We ran DFT-r2SCAN on hexagonal Sc3CoGa3Sn2 (P-62m) and found that its wavelength (dip in reflectance) is 610 nm and its reflectance (dip in reflectance) is 49 %.

When BaAgCrTe3 (P21/m) is calculated with r2SCAN+rVV10, the bulk modulus is 42 GPa.

When LaPt2CuZn (I-4m2) is calculated with DFT-r2SCAN, the wavelength (dip in reflectance) is 560 nm and the reflectance (dip in reflectance) is 45 %.

We ran r2SCAN+rVV10 on Cs2Hg3Br8 (Cm) and found that its energy above hull is 30 meV/atom, its cohesive energy is 2.21 eV/atom, its density is 5.26 g/cm³ and its formation energy with spin-orbit coupling is -1.009 eV/atom.

We ran DFT-r2SCAN on tetragonal SrPd4Zn8 (I4/mmm) and found that its mean Bader charge (Sr) is 1.37 e, its mean Bader charge (Pd) is -0.69 e and its mean Bader charge (Zn) is 0.17 e.

When cubic CaLa3Bi4 (Pm-3m) is calculated with r2SCAN+rVV10, the unscreened plasma energy of free electrons is 2.64 eV, the lowest plasmon is 12.16 eV, the sunlight absorbed by an opaque piece is 63 %, the daylight through a 10 nm film is 46 % and the mean interband ε2 from 800 to 2500 nm is 13.

When Gd2VO4(PO4) (I-4m2) is calculated with DFT-HSE06, the calculated band gap is 4.64 eV.

When Cu2InAlS4 (I-4) is calculated with r2SCAN shifted to the HSE06 gap, the calculated onset above band gap is 0.05 eV, the onset of direct absorption at 10 per μm is 3.13 eV, the direct absorption at 589 nm is 0.72 per μm and the efficiency of an ideal solar cell 0.5 μm thick by direct absorption is 19.6 %.

When monoclinic CrPa(AsO4)2 (Cm) is calculated with r2SCAN+U, the nearest neighbours (As–O) is 1.66 Å, the nearest neighbours (Cr–O) is 2.13 Å and the nearest neighbours (Pa–O) is 2.23 Å.

When rhombohedral PbHgTc2O8 (R-3m) is calculated with DFT-r2SCAN, the electrons per atom (filled shells, Tc 4d) is 4.2, the band centre from the valence band top (filled shells, Tc 4d) is -6.33 eV, the electrons per atom (filled shells, O 2p) is 4.6 and the band centre from the valence band top (filled shells, O 2p) is -4.03 eV.

When hexagonal LaPd4B (P6/mmm) is calculated with DFT-r2SCAN, the colour CIELAB (L*) is 80, the colour CIELAB (a*) is -2, the colour CIELAB (b*) is 4 and the colour CIELAB (C*) is 5.

We ran DFT-r2SCAN on tetragonal SrIrGa (P4/nmm) and found that its electrons per atom (filled shells, Ir 5d) is 8.2, its band centre from the Fermi level (filled shells, Ir 5d) is -2.60 eV, its electrons per atom (filled shells, Ga 4s) is 1.4, its band centre from the Fermi level (filled shells, Ga 4s) is -6.58 eV, its electrons per atom (filled shells, Ga 4p) is 2.6 and its band centre from the Fermi level (filled shells, Ga 4p) is -2.68 eV.

When monoclinic Y6BiSb3Te2 (C2/m) is calculated with r2SCAN+rVV10, the band centre from the Fermi level (filled shells, Sb 5s) is -9.89 eV, the electrons per atom (filled shells, Sb 5p) is 3.9, the band centre from the Fermi level (filled shells, Sb 5p) is -2.99 eV, the electrons per atom (filled shells, Te 5s) is 1.6, the band centre from the Fermi level (filled shells, Te 5s) is -12.64 eV and the electrons per atom (filled shells, Te 5p) is 4.6.

When monoclinic C2H7Cl2MnNO2 (C2/c) is calculated with r2SCAN+U+rVV10, the bulk modulus is 25 GPa.

We ran DFT-r2SCAN on tetragonal Ca2RhPt3As4 (P-4m2) and found that its width of hyperbolic range is 0.00 eV and its mean interband ε2 from 800 to 2500 nm is 32.

When orthorhombic Ag3InSn2 (Cmcm) is calculated with DFT-r2SCAN, the states at the Fermi level is 0.26 per eV per atom.